| Formula | Symmetry | System | observed | Functional | Remark | Theoretical electronic band gap [eV] |
|---|---|---|---|---|---|---|
| Sr3Mn2O5 | Cmmm | - | - | DFT (PBEsol) | - | 0.00 |
| C14H12N2S4 | P-1 | at 8 GPa | - | HISS | - | 1.45 |
| α-Ti3C2Si | - | +3% biaxial strain in the (10-10) plane | unstrained Ti3C2Si (P63/mmc): band gap = 0 eV (a metal, no gap) | hybrid DFT (HSE06) | - | 0.00 |
| Ba4PtPd | C2/m | - | - | hybrid DFT (HSE06) | - | 0.00 |
| CsKNa2Cd4P4 | I4mm | - | - | hybrid DFT (HSE06) | - | 0.79 |
| CrPt2In | P4/mmm | -1.2% biaxial strain in the (001) plane | - | MN15-L | - | 0.00 |
| Zr3PtS6Se2 | C2/m | - | - | r2SCAN+rVV10 | - | 0.80 |
| TaAsTe | Immm | - | - | r2SCAN+SOC | - | 0.00 |
| tetragonal SrWO4 | - | -2.4% biaxial strain in the (110) plane | - | hybrid DFT (HSE06) | - | 5.99 |
| thortveitite-type In2Ge2O7 | C2/m | - | band gap = 4.43 eV | hybrid DFT (HSE06) | - | 3.83 |
| Y4AsN2Se | P2/m | - | - | hybrid DFT (HSE06) | - | 0.00 |
| C8H8As2Se2 | C2/c | at 3 GPa | - | EV93 | - | 0.27 |
| C8H6Se2 | P21/c | at 2 GPa | - | r2SCAN+D3(BJ) | - | 2.30 |
| MgSn2As2 | Cmc21 | on the lattice of MgSn2Sb2 | - | DFT (PBEsol) | - | 0.00 |
| NiWSe4 | P2/c | +1.5% uniaxial strain along [100], other dimensions held | - | HISS | - | 0.00 |
| HfPdCu | I4mm | -1.5% biaxial strain in the (110) plane | - | HISS | - | 0.00 |
| MoTeSe | Pmn21 | - | - | rSCAN | - | 0.00 |
| CrFe2S4 | Cm | - | - | DFT (PBEsol) | - | 0.00 |
| Pt3Cu5 | Cmmm | - | - | HISS | - | 0.00 |
| ScPt2Zn | P4/mmm | - | - | sX-LDA | - | 0.00 |
| Fe5Co6In | Immm | -1.6% biaxial strain in the (001) plane | - | DFT (PBEsol) | - | 0.00 |
| epsilon-TeI4 | - | -2.4% biaxial strain in the (001) plane | - | DFT (LDA) | - | 1.43 |
| AuRh7 | Fm-3m | +1.2% uniaxial strain along [110] | - | hybrid DFT (HSE06) | - | 0.00 |
| Rb2CuBr7 | I4/mmm | - | - | evGW0@PBEsol | - | 1.99 |
| RuNiAl2 | P4/mmm | +2% biaxial strain in the (100) plane | - | DFT (r2SCAN) | - | 0.00 |
| Ru7Co | Fm-3m | +1.6% biaxial strain in the (001) plane | - | TASK | - | 0.00 |
| LiBSe2 | I-42d | -1.5% uniaxial strain along [001] | - | hybrid DFT (HSE06) | - | 2.77 |
| InSe | I4/mmm | +1% biaxial strain in the (001) plane, other dimensions held | unstrained InSe (γ, R3m): band gap = 1.29 eV | hybrid DFT (HSE06) | doubtful | 0.26 |
| PbSnS3 | P4/mbm | - | PbSnS3 (orthorhombic, Pnma): band gap = 1.05 eV | hybrid DFT (HSE06) | - | 0.56 |
| KAlSe2 | I-42d | - | - | GW (G0W0 from r2SCAN) | - | 4.52 |
| InGaAl8As4P6 | Pm | -1.5% biaxial strain in the (001) plane | - | hybrid DFT (HSE06) | - | 1.91 |
| CuFeBr2I2 | P1 | -1% biaxial strain in the (001) plane | - | hybrid DFT (HSE06) | - | 2.01 |